Within r2SCAN, K2TaNbO6 [Imm2] (-1% biaxial strain in the (010) plane) is found to have an a of 5.619 Å, a b-axis lattice constant of 7.998 Å, a c-axis lattice parameter of 5.631 Å, a mass density of 5.880 g/cm^3 and an out-of-plane strain normal to (010) of 0.485 %.
Within r2SCAN, K₂AlInTe₄ [I4̄2m] is found to have a hole effective mass (harmonic mean over directions) of 0.656 mₑ.